{"compound": "rutile titania", "space_group": "P4_2/mnm", "system": "point defect Cr_Ti", "method": "DFT (r2SCAN)", "Cr–O nearest-neighbour bond length for charge +2 [Å]": 1.69, "Cr off-site displacement, q = +2 [Å]": 0.24, "Cr–O nearest-neighbour bond length for charge +1 [Å]": 1.67, "Cr off-site displacement, q = +1 [Å]": 0.21, "Cr–O nearest-neighbour bond length for charge -1 [Å]": 1.97, "Cr off-site displacement, q = -1 [Å]": 0.00}
{"compound": "rearranged OH-terminated amorphous SiO2 after adsorption of 1.4 HF/nm²", "system": "reaction HF(g) → HF(surface, split or whole), A = 1.45 nm² per surface cell", "method": "(RPA+rSE)@PBEsol//r2SCAN+rVV10", "remark": "not checked against measurements; a rebuilt layer, which a real surface needn't reach; one patch of a glass that a learned potential made", "average reaction energy from zero to this coverage [eV]": -1.02}
{"compound": "ZrMoSi", "space_group": "Pnma", "system": "r2SCAN structure, axes b < a < c", "method": "hybrid DFT (HSE06)", "Sharvin conductance per unit area through the (001) plane [×10¹⁵ S/m²]": 0.319, "Sharvin conductance per unit area through the (100) plane [×10¹⁵ S/m²]": 0.350, "Sharvin conductance per unit area through the (010) plane [×10¹⁵ S/m²]": 0.267, "Sharvin conductance per unit area through the (110) plane [×10¹⁵ S/m²]": 0.279, "Sharvin conductance per unit area through the (101) plane [×10¹⁵ S/m²]": 0.333, "Sharvin conductance per unit area through the (011) plane [×10¹⁵ S/m²]": 0.269}
{"compound": "tetragonal hafnium orthosilicate", "space_group": "I4_1/amd", "system": "P_Si–H_i, lowest-energy configuration for each charge state", "method": "DD-r2SCAN", "remark": "the pair may not be bound; not checked against measurements", "(0/2+) transition level above the valence band [eV]": 5.05, "∂(ε(+2/0) − E_VBM)/∂P [meV/GPa]": -3, "linear pressure coefficient of E_CBM − ε(+2/0) [meV/GPa]": 28}
{"compound": "gas-phase dissociative electron attachment e⁻ + dmae → (CH3)2NCH2CH2⁻ + O", "system": "parent molecule: 2-dimethylaminoethoxyl radical", "method": "ωB97M-V//ωB97X-D3(BJ)", "remark": "not checked against measurements", "reaction threshold energy from thermochemistry at 0 K [eV]": 3.83}
{"compound": "gaseous As(OEt)", "system": "name: ethoxoarsenic", "method": "ωB97M-V//ωB97X-D3(BJ)", "multiplicity of the most stable spin state": 3}
{"compound": "amorphous In-Ga-Zn oxide (In:Ga:Zn = 3:1:2)", "system": "Zn atom (bonded to 4 O; 3.79 Å from the defect) at an O vacancy holding one H (charge +1; as H on metal; the missing O was bonded to 2 In and 1 Ga; nearest metals In at 2.0 Å, In at 2.4 Å, Ga at 2.4 Å, Ga at 3.2 Å and Zn at 3.5 Å)", "method": "HSE06 on r2SCAN geometries", "remark": "such values missed their lab check; a learned potential made the glass", "C_Q (e²qQ/h) of ⁶⁷Zn [MHz]": 25.3}
{"compound": "amorphous Si36F8O68 representing fluorosilicate glass (SiOF) with 7 at.% F", "system": "one HF molecule, energetically preferred site in one glass model, centered 2.54 Å from the nearest atom of the unperturbed network, closest approach H–F at 1.69 Å", "method": "r2SCAN on r2SCAN+rVV10 geometries", "remark": "not checked against measurements; the glass is a bond-switching model", "energy of solution from the gas phase (negative if energetically favourable) [eV]": -0.34}